Calculated properties

Cu2InAlSSe3 (P1), neutral Cu-on-Al antisite defect (Cu(Al)), 40-atom supercell, referenced to the pure elements by r2SCAN+rVV10 (remark: doubtful: it includes the strain energy of another functional's geometry) -> formation energy 2.3 eV
BaZnCr2O8 (R-3), neutral Ba-on-Zn antisite, 48-atom cell, from the pure elements by HSE06 (remark: doubtful: it includes the strain energy of another functional's geometry) -> formation energy -2.7 eV
Ga5N2P2Sb (Cm), neutral Ga vacancy (site 3 of 5), 30-atom cell, from the pure elements by r2SCAN -> formation energy 3.1 eV
Cs2Li2HfSe4 (C222), neutral O interstitial (O(i)), 36-atom supercell, referenced to the pure elements by TM (remark: doubtful: it includes the strain energy of another functional's geometry) -> formation energy -1.6 eV
TiGeO4 (P21212), neutral vacant O site (Va(O)) (next to 1 Ge and 2 Ti), 24-atom supercell, referenced to the pure elements by PBEsol -> formation energy 5.1 eV
Sc3RhAu2 (P4/mmm), neutral Rh vacancy, 24-atom cell, from the pure elements by HSE06 (remark: doubtful: it includes the strain energy of another functional's geometry) -> formation energy 3.0 eV
InGa3AsSb3 (R3m), neutral In-on-Sb antisite defect (In(Sb)) (next to 3 Ga and 1 In), 32-atom supercell, referenced to the pure elements by PBEsol -> formation energy 1.2 eV
Cs2AgPbCl6 (I4/m), neutral Ag-on-Cl antisite defect (Ag(Cl)), 40-atom supercell, referenced to the pure elements by PBEsol (remark: doubtful) -> formation energy 1.5 eV